DFT results

TlPbCl<sub>2</sub>Br in Pmma
functional: HSE06@PBE
computed electronic band gap: 2.68 eV

IF3 in Cmc21
functional: PBE0
computed minimum direct energy gap: 4.158 eV